{"compound": "YAG (Al5O12Y3)", "space_group": "#230", "system": "substitutional cobalt on the aluminum site (Co_Al), Wyckoff 16a site, 6-fold coordinated by O, mean neighbour distance 1.92 Å", "method": "hybrid DFT (HSE06)", "closest cobalt–oxygen distance, charge state +1 [Å]": 1.87, "Co displacement from the ideal lattice site, charge state +1 [Å]": 0.00, "closest cobalt–oxygen distance, charge state -1 [Å]": 2.08, "Co displacement from the ideal lattice site, charge state -1 [Å]": 0.00}